Computed values

With r2SCAN, we obtain for an O atom (bonded to 2 In and 1 Ga; 3.68 Å from the defect) at interstitial H (charge -1; as H on metal; nearest metals In at 1.7 Å, In at 2.3 Å, Ga at 3.0 Å, In at 3.1 Å and Ga at 3.1 Å) in amorphous indium-gallium oxide (1:2 In:Ga) (remark: not checked against measurements; a learned potential made the glass; usually not the lowest form at this charge; without the cell's charged background, about 0.2 eV higher per unit of positive charge; with the core hole its sign may differ) an initial-state ΔBE(O 1s) vs. the O mean in the defect-free film of -0.58 eV and an initial-state oxygen 1s core-electron binding energy minus that of the same atom without the defect of 0.01 eV.
Calculations on an O atom (bonded to 4 In; to 3 In without the defect; 3.80 Å from the defect) at interstitial H (charge +1; as a hydroxyl; nearest metals In at 2.6 Å, In at 2.7 Å, In at 2.7 Å, Ga at 2.8 Å and In at 3.0 Å) in amorphous In-Ga-Zn oxide (In:Ga:Zn = 3:2:1) with r2SCAN (remark: not checked against measurements; a learned potential made the glass; without the cell's charged background, about 0.2 eV higher per unit of positive charge; with the core hole its sign may differ) yield an initial-state ΔBE(O 1s) vs. the O mean in the defect-free film of -0.22 eV and an initial-state oxygen 1s core-electron binding energy minus that of the same atom without the defect of 0.34 eV.
With r2SCAN, we obtain for an O atom (bonded to 4 In; 3.71 Å from the defect) at an O vacancy (charge +2; the missing O was bonded to 2 In and 1 Ga; nearest metals Ga at 2.0 Å, In at 2.3 Å, In at 2.6 Å, Ga at 2.9 Å and Ga at 3.7 Å) in amorphous indium-gallium oxide (2:1 In:Ga) (remark: not checked against measurements; a learned potential made the glass; without the cell's charged background, about 0.2 eV higher per unit of positive charge; with the core hole its sign may differ) an initial-state ΔBE(O 1s) vs. the O mean in the defect-free film of -0.34 eV and an initial-state oxygen 1s core-electron binding energy minus that of the same atom without the defect of 0.21 eV.
Calculations on an O atom (bonded to 3 In and 1 Zn; 2.65 Å from the defect) at an O vacancy (charge +2; the missing O was bonded to 3 In and 1 Zn; nearest metals In at 2.2 Å, In at 2.3 Å, Zn at 2.7 Å, In at 2.7 Å and In at 3.4 Å) in amorphous indium-zinc oxide (5:1 In:Zn) with r2SCAN (remark: not checked against measurements; a learned potential made the glass; without the cell's charged background, about 0.2 eV higher per unit of positive charge; with the core hole its sign may differ) yield an initial-state ΔBE(O 1s) vs. the O mean in the defect-free film of 0.46 eV and an initial-state oxygen 1s core-electron binding energy minus that of the same atom without the defect of 0.46 eV.
With r2SCAN, we obtain for an O atom (bonded to 3 Ga; 2.60 Å from the defect) at an O vacancy holding one H (charge +1; as H on metal; the missing O was bonded to 2 Ga and 1 Zn; nearest metals Ga at 1.7 Å, Zn at 1.8 Å, Ga at 3.0 Å, Zn at 3.3 Å and Ga at 3.5 Å) in amorphous Ga-Zn oxide (Ga:Zn = 2:1) (remark: not checked against measurements; a learned potential made the glass; without the cell's charged background, about 0.2 eV higher per unit of positive charge; with the core hole its sign may differ) an initial-state ΔBE(O 1s) vs. the O mean in the defect-free film of -0.20 eV and an initial-state oxygen 1s core-electron binding energy minus that of the same atom without the defect of -0.11 eV.
With r2SCAN, we obtain for an O atom (bonded to 2 Ga and 1 Zn; to 1 Ga and 3 Zn without the defect; 1.56 Å from the defect) at an O vacancy (charge +2; the missing O was bonded to 2 Ga and 1 Zn; nearest metals Ga at 1.6 Å, Ga at 2.0 Å, Zn at 2.0 Å, Zn at 3.0 Å and Zn at 3.4 Å) in amorphous Ga-Zn oxide (Ga:Zn = 1:1) (remark: not checked against measurements; a learned potential made the glass; includes a lasting rearrangement of the glass; without the cell's charged background, about 0.2 eV higher per unit of positive charge; with the core hole its sign may differ) an initial-state ΔBE(O 1s) vs. the O mean in the defect-free film of -0.10 eV and an initial-state oxygen 1s core-electron binding energy minus that of the same atom without the defect of 0.27 eV.
With r2SCAN, we obtain for an O atom (bonded to 1 In and 3 Zn; 3.65 Å from the defect) at interstitial H (charge -1; as H on metal; nearest metals Zn at 1.7 Å, In at 1.8 Å, Zn at 2.7 Å, Zn at 2.8 Å and Zn at 3.0 Å) in amorphous mixed oxide of indium, gallium and zinc in the atomic proportions 2:1:3 (remark: not checked against measurements; a learned potential made the glass; usually not the lowest form at this charge; includes a lasting rearrangement of the glass; without the cell's charged background, about 0.2 eV higher per unit of positive charge; with the core hole its sign may differ) an initial-state ΔBE(O 1s) vs. the O mean in the defect-free film of 0.17 eV and an initial-state oxygen 1s core-electron binding energy minus that of the same atom without the defect of 0.01 eV.
With r2SCAN, we obtain for an O atom (bonded to 1 In and 3 Zn; 3.57 Å from the defect) at interstitial H (charge +1; as a hydroxyl; nearest metals Zn at 2.2 Å, Zn at 2.3 Å, Zn at 2.5 Å, Zn at 2.7 Å and Zn at 2.7 Å) in amorphous In-Zn oxide (In:Zn = 1:3) (remark: not checked against measurements; a learned potential made the glass; without the cell's charged background, about 0.2 eV higher per unit of positive charge; with the core hole its sign may differ) an initial-state ΔBE(O 1s) vs. the O mean in the defect-free film of 0.58 eV and an initial-state oxygen 1s core-electron binding energy minus that of the same atom without the defect of 0.07 eV.
With r2SCAN, we obtain for an O atom (bonded to 2 Ga and 1 Zn; 2.74 Å from the defect) at an O vacancy (charge 0; the missing O was bonded to 2 Ga and 1 Zn; nearest metals Ga at 1.6 Å, Ga at 1.9 Å, Zn at 2.6 Å, Ga at 3.0 Å and Ga at 3.1 Å) in amorphous mixed oxide of indium, gallium and zinc in the atomic proportions 1:2:1 (remark: not checked against measurements; a learned potential made the glass; with the core hole its sign may differ) an initial-state ΔBE(O 1s) vs. the O mean in the defect-free film of 0.43 eV and an initial-state oxygen 1s core-electron binding energy minus that of the same atom without the defect of 0.35 eV.
With r2SCAN, we obtain for an O atom (bonded to 3 In; 2.86 Å from the defect) at an O vacancy holding two H (charge +2; as one H on metal and a hydroxyl; the missing O was bonded to 4 In; nearest metals In at 2.1 Å, In at 2.1 Å, In at 2.4 Å, In at 2.6 Å and In at 3.5 Å) in amorphous In2O3 (remark: not checked against measurements; a learned potential made the glass; without the cell's charged background, about 0.2 eV higher per unit of positive charge; with the core hole its sign may differ) an initial-state ΔBE(O 1s) vs. the O mean in the defect-free film of -0.58 eV and an initial-state oxygen 1s core-electron binding energy minus that of the same atom without the defect of 0.04 eV.
With r2SCAN, we obtain for an O atom (bonded to 4 In; 3.21 Å from the defect) at an O vacancy holding one H (charge +1; as H on metal; the missing O was bonded to 2 In and 1 Ga; nearest metals Ga at 2.0 Å, In at 2.3 Å, In at 2.7 Å, Zn at 3.7 Å and Ga at 3.8 Å) in amorphous mixed oxide of indium, gallium and zinc in the atomic proportions 10:1:1 (remark: not checked against measurements; a learned potential made the glass; without the cell's charged background, about 0.2 eV higher per unit of positive charge; with the core hole its sign may differ) an initial-state ΔBE(O 1s) vs. the O mean in the defect-free film of 0.96 eV and an initial-state oxygen 1s core-electron binding energy minus that of the same atom without the defect of 0.32 eV.
With r2SCAN, we obtain for an O atom (bonded to 2 In and 2 Zn; 3.38 Å from the defect) at interstitial H (charge -1; as H on metal; nearest metals Zn at 1.7 Å, Zn at 1.8 Å, Zn at 2.8 Å, Zn at 3.1 Å and In at 3.5 Å) in amorphous In-Zn oxide (In:Zn = 1:1) (remark: not checked against measurements; a learned potential made the glass; usually not the lowest form at this charge; without the cell's charged background, about 0.2 eV higher per unit of positive charge; with the core hole its sign may differ) an initial-state ΔBE(O 1s) vs. the O mean in the defect-free film of -0.06 eV and an initial-state oxygen 1s core-electron binding energy minus that of the same atom without the defect of -0.12 eV.
With r2SCAN, we obtain for an O atom (bonded to 3 In and 1 Zn; 3.69 Å from the defect) at an O vacancy with one H 3.6 Å away (charge -1; as H on metal; the missing O was bonded to 2 In and 1 Zn; the metals nearest to the vacant site are In at 1.6 Å, In at 2.1 Å, In at 2.2 Å, Zn at 2.6 Å and Zn at 3.1 Å) in amorphous mixed oxide of indium, gallium and zinc in the atomic proportions 3:1:1 (remark: not checked against measurements; a learned potential made the glass; it may ionize in a larger cell; metals trap two of the electrons, and in HSE06 such forms are almost never as stable as charge +1; without the cell's charged background, about 0.2 eV higher per unit of positive charge; with the core hole its sign may differ) an initial-state ΔBE(O 1s) vs. the O mean in the defect-free film of -0.28 eV and an initial-state oxygen 1s core-electron binding energy minus that of the same atom without the defect of 0.14 eV.
Calculations on an O atom (bonded to 2 In and 1 Zn; to 2 In and 2 Zn without the defect; 3.06 Å from the defect) at an O vacancy holding one H (charge +1; as H on metal; the missing O was bonded to 3 In and 1 Zn; nearest metals In at 1.9 Å, In at 2.3 Å, In at 2.3 Å, Zn at 2.7 Å and In at 3.3 Å) in amorphous indium-zinc oxide (2:1 In:Zn) with r2SCAN (remark: not checked against measurements; a learned potential made the glass; without the cell's charged background, about 0.2 eV higher per unit of positive charge; with the core hole its sign may differ) yield an initial-state ΔBE(O 1s) vs. the O mean in the defect-free film of -0.37 eV and an initial-state oxygen 1s core-electron binding energy minus that of the same atom without the defect of -0.29 eV.
Calculations on an O atom (bonded to 3 In; 3.36 Å from the defect) at an O vacancy with one H 2.3 Å away (charge -1; as H on metal; the missing O was bonded to 4 In; the metals nearest to the vacant site are Ga at 1.6 Å, In at 2.2 Å, In at 2.3 Å, In at 2.6 Å and In at 3.7 Å) in amorphous In-Ga oxide (In:Ga = 3:1) with r2SCAN (remark: not checked against measurements; a learned potential made the glass; it may ionize in a larger cell; metals trap two of the electrons, and in HSE06 such forms are almost never as stable as charge +1; without the cell's charged background, about 0.2 eV higher per unit of positive charge; with the core hole its sign may differ) yield an initial-state ΔBE(O 1s) vs. the O mean in the defect-free film of 0.04 eV and an initial-state oxygen 1s core-electron binding energy minus that of the same atom without the defect of 0.15 eV.
With r2SCAN, we obtain for an O atom (neighbours Ga at 1.86 Å (which has 4 O), Ga at 1.90 Å (3 O), Zn at 1.99 Å (4 O); 3.15 Å from the defect) at an O vacancy with one H 2.6 Å away (charge -1; as H on metal; the missing O was bonded to 1 In, 1 Ga and 2 Zn; the metals nearest to the vacant site are Ga at 1.6 Å, In at 1.7 Å, Zn at 2.2 Å, Zn at 2.3 Å and Zn at 3.6 Å) in amorphous In-Ga-Zn oxide (In:Ga:Zn = 2:1:1) (remark: not checked against measurements; a learned potential made the glass; metals trap two of the electrons, and in HSE06 such forms are almost never as stable as charge +1; without the cell's charged background, about 0.2 eV higher per unit of positive charge; with the core hole its sign may differ) an initial-state ΔBE(O 1s) vs. the O mean in the defect-free film of 0.16 eV and an initial-state oxygen 1s core-electron binding energy minus that of the same atom without the defect of -0.42 eV.